## CoTiSn (P63/mmc)
RPBE results
DOS within ~0.2 eV of EF: 0.888 states/eV per atom

## cubic BaF2
HSE03 results
calculated lowest direct band-gap energy E_dir: 8.662 eV
lab value: smallest direct gap = 11.0 eV (fluorite, single crystal, Γ15-Γ1 interband transition, above exciton peak, reflection spectra)